Calculations on a N-for-O substitution (N_O) in calcite-type InBO₃ with the study of a defect in HSE06 (on r2SCAN's structures) yield a defect acceptor ionization energy E_A − E_V calculated with HSE06 of 2.81 eV and a deepest defect transition level measured from the nearer of the VBM and CBM (HSE06) of 1.89 eV.
Calculations on a Ca-for-Na substitution (Ca_Na) in Na₂PtH₆ in Fm-3m with HSE06 hybrid DFT yield a defect acceptor ionization energy E_A − E_V calculated with HSE06 of 4.60 eV.
With the study of a defect in HSE06 (on r2SCAN's structures), we obtain for a Se-for-As substitution (Se_As) in Hg(HF)(AsF₆)₂ in P2₁/c a defect acceptor ionization energy E_A − E_V calculated with HSE06 of 3.85 eV, a deepest defect transition level measured from the nearer of the VBM and CBM (HSE06) of 1.83 eV and a HSE06 donor transition level of the dopant below the conduction-band minimum of 1.83 eV.